Ta(HF)(NH)F4_ad on N-term. ε-TaN(10-11) / rev-vdW-DF2 (remark: a bond is so stretched that an adsorbate may be little more than its pieces; some starts fell apart, so it may be short-lived) / intramolecular Ta–N bond length of the adsorbed species 2.03 Å / intramolecular N–H bond length of the adsorbed species 1.03 Å